Formula; Space group; System; Method; Remark; Calculated bandgap energy [eV]
Sc3Cu(001) surface; Pnma; slab thickness = 9.0 Å; GGA-PBEsol; -; 0.00
Cs2LaAgI6; -; (10-10) film, about 7 Å thick; PBEsol+D3(BJ); -; 2.53
Cu2VSe3S; Cm; -; vdW-DF; -; 0.00
AsO2 (arsenic dioxide); Pnma; -; HSEsol; -; 5.39
ordered Sn0.5Ge0.25Si0.25(110) surface; I-42d; H-terminated 4.3 Å slab; HISS; -; 2.67
Hg8Se3STe4; C2; -; GGA-PBEsol; -; 0.00
BeCu2Br4(100) surface; I-42m; slab thickness = 8.4 Å; r²SCAN; -; 2.82
La2Rh(11-20) surface; R-3m; slab thickness = 8.5 Å; r2SCAN+SOC; -; 0.00
Nb6VPd; I4/mmm; (100) surface, 9.1 Å film; HSE; -; 0.00
Ag2CdGeSe3Te; Cm; -; HSE; -; 0.74
CaTaN2(10-10) surface; R-3m; slab thickness = 4.5 Å; GGA-PBEsol; -; 0.00
TiMnGaC; P63mc; -; HSE; -; 0.00
NbSe2Cl2; P-1; sheet, 2 layers; HSE06+D3; -; 2.08
Ra2CaSeO6; Fm-3m; -; GGA-PBEsol; -; 2.05
PdTeI; P42/mmc; -; PBEsol+DMFT; -; 0.00
Ca2H3Br; P-3m1; -; HSE; -; 2.54
Na2PtI6; R-3; 2D form, 2L; HSE06+D3(BJ); -; 2.04
Mg4Zr5; I4/mmm; -; GGA-PBEsol; -; 0.00
LaCuAuGe2(100) surface; I-4m2; slab thickness = 8.5 Å; GGA-PBEsol; -; 0.00
Ta2Se8ICl; P1; -; r2SCAN+D3(BJ); -; 0.00
Pb3SnSe3Te; P4mm; -; HSE; doubtful: the gap is so narrow that the bands may be crossed or inverted; 0.14
Al2BAs3; I-4m2; (100) surface, 9.4 Å film; LDA; -; 0.00
Fe4S2TeSe; P4mm; -; optB88-vdW; -; 0.00
Cs3AuGe4(001) surface; Pmmn; slab thickness = 12.2 Å; HSE; -; 0.88
Hf3PAs; Cmcm; -; HISS; -; 0.00
ZrCoSi(100) surface; Pnma; slab thickness = 9.6 Å; HSE; -; 0.00
Au5CuBi4; I4; (110) surface, 6.1 Å film; GGA-PBEsol; -; 0.00
Y2RhSn; P21/m; -; HSE; -; 0.00
ordered W0.5Mo0.5; Amm2; -; HSE; -; 0.00
RbSb2Se4(110) surface; P-1; slab thickness = 10.6 Å; HSE; -; 2.11
Ba2HfOS3(010) surface; Immm; slab thickness = 12.4 Å; r2SCAN+D3(BJ); -; 1.68
MoAl; Fd-3m; -; PBEsol+DMFT; -; 0.00